RPBE//rev-vdW-DF2 predicts that the reaction 1/2 [RuCl4]2(g) → Ru(s) + 2 Cl2(g) (remark: this method missed its lab check, putting depositions too far uphill) has a ΔEel for the reaction of 2.02 eV, a reaction free energy ΔG(T = 200 °C, pi = 1 bar for each gas) of 1.08 eV, a reaction free energy ΔG(T = 300 °C, pi = 1 bar for each gas) of 0.90 eV and a reaction free energy ΔG(T = 400 °C, pi = 1 bar for each gas) of 0.72 eV.

optB88-vdW//rev-vdW-DF2 predicts that the reaction MoOCl3(g) + NH3(g) → Mo(s) + 1/2 N2(g) + 1/2 O2(g) + 3 HCl(g) (remark: this method missed its lab check, putting depositions too far uphill) has a ΔEel for the reaction of 3.91 eV, a reaction free energy ΔG(T = 200 °C, pi = 1 bar for each gas) of 2.56 eV, a reaction free energy ΔG(T = 300 °C, pi = 1 bar for each gas) of 2.33 eV and a reaction free energy ΔG(T = 400 °C, pi = 1 bar for each gas) of 2.11 eV.

r2SCAN+rVV10//rev-vdW-DF2 predicts that the reaction Rh(CH2CHCHCH2)Cp(g) + 9 NH3(g) → Rh(s) + 9 HCN(g) + 29/2 H2(g) (remark: this method missed its lab check, putting depositions too far uphill) has a ΔEel for the reaction of 20.15 eV, a reaction free energy ΔG(T = 200 °C, pi = 1 bar for each gas) of 8.23 eV, a reaction free energy ΔG(T = 300 °C, pi = 1 bar for each gas) of 6.43 eV and a reaction free energy ΔG(T = 400 °C, pi = 1 bar for each gas) of 4.59 eV.

optB88-vdW//rev-vdW-DF2 predicts that the reaction IrCl(CO)3(g) + 3/2 HCHO(g) → Ir(s) + 9/2 CO(g) + H2(g) + HCl(g) (remark: this method missed its lab check, putting depositions too far uphill) has a ΔEel for the reaction of 2.53 eV, a reaction free energy ΔG(T = 200 °C, pi = 1 bar for each gas) of -0.40 eV, a reaction free energy ΔG(T = 300 °C, pi = 1 bar for each gas) of -0.93 eV and a reaction free energy ΔG(T = 400 °C, pi = 1 bar for each gas) of -1.45 eV.